Simulation summary

rev-vdW-DF2//r2SCAN+rVV10 gives HfBr4 adsorbed on hydroxylated monoclinic HfO2(-111), with 2.3 terminal OH and 2.3 bridging OH per nm² (coverage 0.76 per nm², intact) (remark: not checked against measurements; at best metastable, as a reacted form is lower in r2SCAN+rVV10; a bond of the surface opens) an adsorption energy, negative when adsorption is favourable of -2.43 eV.
rev-vdW-DF2//r2SCAN+rVV10 gives SiMe2(NMe2)2 adsorbed on amorphous SiO2 with 4.1 F per nm² (non-dissociative adsorption, θ = 0.69 nm⁻²) (remark: not checked against measurements; one small patch, and a learned potential made the glass; the surface is metastable, as it has a lower form) an adsorption energy, negative when adsorption is favourable of -0.60 eV.